Simulation summary

## Sc4O4(OH)2S [R-3m]
vdW-DF-cx results
magnetic moment: 0.0 μB/atom

## triclinic TiTaC [P-1, triclinic]
DFT (r2SCAN) results
atomic volume: 13 A^3/atom

## monoclinic AlMo3Si2(NH)2(OH)N6(111) surface [Cm, monoclinic]
r2SCAN+D4 results
remark: may be polar
E_surf: 3.1 J/m2

## tetragonal TiSn2O6(210) surface [P42/mnm, tetragonal]
DFT (r2SCAN) results
remark: may be polar
E_surf: 1.4 J/m2

## CsPt3Ga4 [P4/mmm]
DFT (r2SCAN) results
shear modulus G: 13.5 GPa
Young's modulus (Y): 36 GPa

## hexagonal Na3Mg2Zr8Cd3N4 [P-6m2, hexagonal]
DFT (r2SCAN) results
weighted surface energy of the Wulff shape: 0.67 J/m2
relative area of the most exposed facet family in the Wulff construction: 63 %
flatness of the Wulff construction: 3.25
elongation of the Wulff shape: 1
sphericity (Wulff construction): 0.71
energy of formation for a particle 5 nanometres in size: -0.682 eV atom⁻¹

## CoIrGa2 [P4/mmm]
DFT (r2SCAN) results
calculated band-gap energy: 0.0 eV

## PtGaSi [F-43m], (111) surface, sites: 2
RPA, on RPBE's structures results
adsorption energy of CO in the random phase approximation: -0.18 eV

## cubic Mg4Rh4Pt3Ge6 [Pm-3n, cubic]
DFT (r2SCAN) results
magnetic moment: 0.0 μB/atom

## Hf2Nb3CuSi3 [Pnma]
DFT (r2SCAN) results
E_f: -0.7 eV atom⁻¹

## tetragonal La [P4/mmm, tetragonal]
r2SCAN+rVV10 results
E_f: 0.0 eV atom⁻¹

## NiPtSi2 [Pmn21], interstitial H
DFT (r2SCAN) results
Eb of one added H atom: -1.11 eV
ΔV on adding one H atom: 4.0 Å3
change in the cell's net magnetic moment due to a single hydrogen interstitial: 0.00 μB

## half-Heusler TaIrGe
hybrid DFT (HSE06) results
calculated smallest valence-to-conduction band separation at the same k-point: 2.48 eV

## trigonal Ho3YBe4Si4 [P-3m1, trigonal]
DFT (r2SCAN) results
crystal density: 5.87 g/cc
E_hull (compound itself excluded from the hull): -1 meV atom⁻¹
DOS at EF: 0.40 per eV per atom

## monoclinic Fe2Pd7(40-3) surface [C2/m, monoclinic]
DFT (r2SCAN) results
work function: 4.7 eV

## tetragonal SiAs2Te4 [P42/m, tetragonal]
r2SCAN+rVV10 results
crystal density: 4.81 g/cc
E_hull (compound itself excluded from the hull): 70 meV atom⁻¹
cohesive energy of the solid: 2.97 eV atom⁻¹

## pyrite-type NiSe2 [Pa-3, cubic]
DFT (r2SCAN) results
Js: 0.00 T

## orthorhombic Ac2TiO5 [Pna21, orthorhombic]
hybrid DFT (HSE06) results
calculated band-gap energy: 5.2 eV

## tetragonal Hf3SiO8 [I-42m, tetragonal]
DFT (r2SCAN) results
magnetic moment: 0.0 μB/atom

## BaSrI4 [P212121], (111) surface
r2SCAN+rVV10 results
E_surf: 0.3 J/m2

## monoclinic LiSr3AlSb2Se2 [P21/c, monoclinic]
DD-r2SCANH with spin-orbit coupling results
calculated band-gap energy: 1.6 eV

## tetragonal KRh4Ga2Bi2 [P4/mmm, tetragonal]
DFT (r2SCAN) results
magnetic moment: 0.0 μB/atom

## monoclinic Mo3O8 [C2/m, monoclinic]
r2SCAN+U results
E_f: -1.9 eV atom⁻¹

## Y(NH2)3 [R-3]
DFT (r2SCAN) results
magnetic moment: 0.0 μB/atom